First-principles data

With r2SCAN+rVV10, we obtain for Rb$_3$Re$_2$OBr$_{10}$ (No. 139) a mean electron effective mass of 16.00 m_e. With r2SCAN, we obtain for Y$_5$RhIr$_4$ (No. 123) a mean Bader charge (Y) of 1.68 e, a mean Bader charge (Rh) of -1.49 e and a mean Bader charge (Ir) of -1.73 e. Calculations on Pt2GaCrO8 (Cmmm) with r2SCAN yield a mean interband ε2 from 800 to 2500 nm of 7.1. With r2SCAN, we obtain for Fe4NiGe2 (R-3m) a formation energy of -0.06 eV/atom. With r2SCAN+U, we obtain for BaFeMo2O8 (C2/m) an energy above hull of 39 meV/atom and a density of 4.15 g/cm³. Calculations on LaMgNi$_8$B$_2$ (No. 191) with r2SCAN yield a states at the Fermi level of 0.27 per eV per atom. With r2SCAN, we obtain for TiNbNiAu (No. 99) a formation energy of -0.30 eV/atom. With r2SCAN, we obtain for YMnB$_4$ (No. 55) an electrons per atom (filled shells, Y 4d) of 2.1, a band centre from the Fermi level (filled shells, Y 4d) of -4.11 eV, an electrons per atom (filled shells, Mn 3d) of 5.6, a band centre from the Fermi level (filled shells, Mn 3d) of -2.72 eV, an electrons per atom (filled shells, B 2p) of 2.5 and a band centre from the Fermi level (filled shells, B 2p) of -4.53 eV. Calculations on TlMnScTe$_3$ (No. 63) with r2SCAN+rVV10 yield a net magnetic moment of 0.00 μB/atom. Calculations on Cs$_2$KGaCl$_6$ (No. 225) with r2SCAN+rVV10 shifted to the HSE06 gap yield a refractive index at long wavelengths of 1.69, an electronic permittivity of 2.85, a refractive index at 589 nm of 1.71, a Abbe number of 45, an onset of direct absorption at 1 per μm of 5.36 eV and a theoretical onset above band gap of 0.41 eV. Calculations on Na$_2$VCl$_5$ (No. 12) with r2SCAN+U+rVV10 yield a theoretical band gap of 1.61 eV. With r2SCAN, we obtain for Ti$_4$NiAg (No. 123) a log moment slope with log volume of 9.68 and a hydrostatic bulk modulus of 131 GPa. Calculations on C$_{18}$H$_{36}$F$_6$N$_4$NiO$_6$S$_4$ (No. 2) with r2SCAN+rVV10 shifted to the HSE06 gap yield a refractive index at 589 nm (at 21° from c) of 1.60, a refractive index at 589 nm (at 41° from b) of 1.63 and a refractive index at 589 nm (at 43° from a) of 1.65. Calculations on TiZnSn (No. 38) with r2SCAN yield a bulk modulus of 102 GPa. Calculations on La2Rh5Ga2Sn (P4/mbm) with r2SCAN yield a quadrupole coupling size (Ga) of 20.4 MHz, a highest NQR line (Ga) of 10.2 MHz, a field gradient Vzz (Sn) of 8.53 ×10²¹ V/m² and a field gradient's asymmetry (Sn) of 0.00. With r2SCAN, we obtain for La$_4$Pt$_3$Cu (No. 6) a theoretical band gap with spin-orbit coupling of 0.00 eV.